Computed values

formula  case  theory  remark  stable charge with the Fermi level at the VBM of GaN [e]  stable charge with the Fermi level at the CBM of GaN [e]
nitrogen-vacancy–fluorine complex near the interface of Si₃N₄-capped polar GaN  Si₃N₄/GaN interface 2, nitrogen-polar (000-1) orientation of the GaN, 6.0 Å into the GaN  HSE06  one site in one model; shallow levels aren't counted  2  0.00